First-principles data

AgCd3O4 [Pm-3m, no. 221] by r2SCAN => average volume per atom 12.8 A^3/atom
BaPb6Cu2S8 [P4332, no. 212] by HSE06 => theoretical minimum direct band gap 1.67 eV